Computed values

manganese iron rhodium silicide (Mn4Fe7RhSi4) (#215) was studied in PET-OMat-S (machine-learned potential) (remark: doubtful: the cell and its end members may not have kept one structure), where its ΔE_mix vs. Fm-3m MnFe2Si and Fm-3m MnRh2Si equals 15.53 meV per atom.